At the r2SCAN+U level, RaSrCu₂O₄ in P4/mmm shows a calculated bandgap energy of 0.51 eV.